Calculated properties

| compound | symmetry | method | result |
|---|---|---|---|
| Gd2Co7 | R-3m | DFT-r2SCAN | n(Gd 5d) per atom summed over filled states 2.5; Gd 5d-band center vs. EF (occupied states) -2.70 eV; n(Gd 4f) per atom summed over filled states 7.0; Gd 4f-band center vs. EF (occupied states) -4.96 eV; n(Co 3d) per atom summed over filled states 7.7; Co 3d-band center vs. EF (occupied states) -2.67 eV |
| Na4MnO4 | P-1 | r2SCAN+U | conduction-band density-of-states effective mass 2.1 m_e; NC (300 K) 7.5e+19 cm^-3; E(next same-spin CB) − E(lowest CB) 0.11 eV; E_CBM(opposite spin) − E_CBM 1.09 eV; hole mass 3.3 m_e; mdh* 3.2 m_e |
| Tutton salt Tl2Cu(SO4)2·6H2O | - | r2SCAN+U | principal EFG component Vzz at the Tl site 2.96 ×10²¹ V/m²; Tl quadrupolar asymmetry parameter ηQ 0.67; principal EFG component Vzz at the Cu site -21.9 ×10²¹ V/m²; Cu quadrupolar asymmetry parameter ηQ 0.37; magnitude of e²qQ/h at the Cu site 116 MHz; highest ν_NQR(Cu) 59.5 MHz |
| Ca2Ag2Ga3 | C2/m | DFT-r2SCAN | Ca 3d PDOS at EF (states/eV/Ca atom) 0.43; Ag 4d PDOS at EF (states/eV/Ag atom) 0.055; Ga 4s PDOS at EF (states/eV/Ga atom) 0.045; Ga 4p PDOS at EF (states/eV/Ga atom) 0.44 |
| spinel Lu2MgSe4 | - | r2SCAN+rVV10 | slope of Eg versus pressure -30.7 meV/GPa; calculated hydrostatic deformation potential of the gap (dE_g/dlnV) 1.88 eV; calculated hydrostatic deformation potential of the lowest direct gap (dE/d ln V) 1.88 eV; bulk modulus (K) 61.3 GPa |
| RbOsH2Br8 | P-1 | r2SCAN+rVV10 shifted to the HSE06 gap | refractive index for 589 nm light polarised at an angle of 27° to the b-axis 2.02; refractive index at 589 nm in a direction 54° from the a axis 2.56; index of refraction at 589 nm for light polarized 14° from the c-axis 2.90 |
| PuPt | Cmcm | DFT-r2SCAN | maximum spin moment within an atomic sphere 4.89 Bohr magnetons |
| WFePt4 | P4/mmm | DFT-r2SCAN | shortest Fe–Pt bond length 2.65 Å; shortest W–Pt bond length 2.74 Å |